First-principles data

HSE06 gives a carbon–silicon divacancy (V_C–V_Si) in 4H-silicon carbide (4H polytype, charge -1, spin 1/2, on the quasi-cubic site of C and the quasi-cubic site of Si, about Cs symmetry, nucleus: Si with 4 C at 1.80 to 1.92 Å, 4.84 Å from the atom with the most spin, mean of 2 alike) (remark: the isotropic part lacks core polarization) a Si-29 contact hyperfine constant of 3.68 MHz and an axial spin-dipolar term b of the ²⁹Si A-tensor (A∥ = a_iso + 2b) of -0.66 MHz.
optB88-vdW//rev-vdW-DF2 predicts that the elementary step *Al(CH3CH(CH2)CH3)(Me-amd) → *Al(CH3CH(CH2)CH3) + *Me-amd on the Al/Rh termination of RhAl(110) (Me-amd: N,N'-dimethylacetamidinate) (remark: this method puts whole depositions too far uphill) has a reaction energy E_rxn, non-interacting separate adsorbates of 0.37 eV.
scalar-relativistic r2SCAN predicts that an isolated pair of neutral Ge and I atoms (lowest electronic state found, relative to the separate atoms) (remark: not checked against measurements) has a V(r = 2.2 Å) of -2.416 eV.
transition-state theory on HSE06-D3(BJ)//r2SCAN+rVV10 predicts that the reaction Ru(acac)2(CO)2 → Ru(acac)2(CO)* + CO (Ru(acac)2(CO)2 = bis(acetylacetonato)dicarbonylruthenium) at a full inhibitor layer of bis(dimethylamino)dimethylsilane (bound by SiMe2(NMe2)2 + H* → SiC4H12N* + C2H7N; 2.1 per nm²) on amorphous SiO2 with 4.1 OH/nm² (1.45 nm² cell, gas at 10 Pa) (remark: not checked against measurements; one patch of a glass that a learned potential made; the slab has a lower form; with estimated vibrations) has a log10(net TOF / s⁻¹) at 150 °C, without competing reactions of -22.3, a log10(net TOF / s⁻¹) at 250 °C, without competing reactions of -18.8 and a log10(net TOF / s⁻¹) at 350 °C, without competing reactions of -16.4.
r2SCAN+rVV10 predicts that tetragonal (P4mm) PbTiO3(001) sandwiched between short-circuited V(001) electrodes (17 cation planes thick, ending in TiO2, bcc V strained to fit the film, abrupt single-domain model, planes counted from the interface that the polarization points away from) (remark: not checked against measurements; the electrode is strained by up to 7.9%) has a DOS(E_F) of cation plane 7 of 0.18 per eV per cation, a DOS(E_F) of cation plane 8 of 0.0025 per eV per cation, a DOS(E_F) of cation plane 9 of 0.24 per eV per cation, a DOS(E_F) of cation plane 10 of 0.0037 per eV per cation, a DOS(E_F) of cation plane 11 of 0.36 per eV per cation and a DOS(E_F) of cation plane 12 of 0.0053 per eV per cation.
transition-state theory on rev-vdW-DF2//r2SCAN+rVV10 predicts that bis(ethylbenzene)molybdenum adsorbed on a full inhibitor layer of (dimethylamino)trimethylsilane (bound by SiMe3(NMe2) → SiC5H14N* + ½ H2; 2.0 per nm²) on clean W(110) (1.48 nm² cell, gas at 10 Pa) (remark: not checked against measurements; a structure isn't fully relaxed; with estimated vibrations) has a base-10 logarithm of the equilibrium fractional coverage of the intact adsorbate at 250 °C, without reactions of -8.9.
r2SCAN+rVV10 predicts that a slab model of the monoclinic Hf0.5Zr0.5O2 (111) surface (P21/c, free-standing, 8 cation layers) (Hf and Zr in alternate planes, bare) (remark: not checked against measurements; the k-mesh can miss a band edge) has an ionization energy averaged over both surfaces of 7.13 eV, an electron affinity referenced to the mean vacuum level of the two surfaces of 2.98 eV and a calculated VBM–CBM gap (counting any surface states) of 4.16 eV.
harmonic transition-state theory on optB88-vdW//rev-vdW-DF2 predicts that the elementary step cyclo[C(CH(CH2)2)CCHC(CH3)(O)CCH]* + O* -> cyclo[C(CH(CH)(CH2))CCHC(CH3)(O)CCH]* + OH* on the Ru(10-15) surface (remark: the same calculation in rev-vdW-DF2 missed its lab check on barriers) has a 200 °C forward rate constant per site at unit coverages, log10(k/s⁻¹) of -2.2, a 300 °C forward rate constant per site at unit coverages, log10(k/s⁻¹) of 0.5, a 400 °C forward rate constant per site at unit coverages, log10(k/s⁻¹) of 2.4 and a log10 of the site-normalized backward rate constant in s⁻¹ at unit coverages, 300 °C of 0.5.
rev-vdW-DF2 gives the band of the twist of SiH2 bonded to Ge and Si (mixed with the wag of SiH2 bonded to Ge and Si; one mode per cell) at the reacting site after the step Si2H6(g) → Si2H5* + H* (at the two atoms of one dimer (bare Si and bare Ge)) on clean Si(001)-2×1 (2.4 nm² cell) (remark: the product may have lower forms) a band position (harmonic approximation) of 628 cm^-1.
PBEsol gives randomly located tantalum vacancy defects (V_Ta) in tantalum carbide (No. 225) (5.8 per 100 lattice sites, or 12% of the Ta sites) (remark: some light atoms bonded to each other) a typical d_NN(Ta–Ta) of 3.05 angstrom, a typical nearest-neighbor distance from Ta to C of 2.15 angstrom and a typical d_NN(C–C) of 3.07 angstrom.
r2SCAN+rVV10 predicts that Pca2₁ HfO2 with 6.25% Ce on the cation sites ((111) film at +2% biaxial strain, one quasi-random Hf30Ce2O64 cell, single domain, axis 1 the long one and 3 along the polarization as counted from fluorite) (remark: not checked against measurements) has a d33,f (clamped film, out-of-plane) of -1.50 pm/V.
HSE06 predicts that O_i defect in amorphous In-Ga-Zn oxide, cation ratio In:Ga:Zn = 3:2:1 (at a site where it rests at charge 0 as a peroxide ion, with O bonded to Ga at 1.94 Å, Ga at 2.00 Å, and O bonded to Zn at 1.97 Å, Zn at 2.35 Å) (remark: a learned potential made the glass; not checked against measurements, and a related check on crystals missed; the RPA puts such levels lower in energy; one site in one model) has a transition level (0/-2) below E_c of 0.86 eV.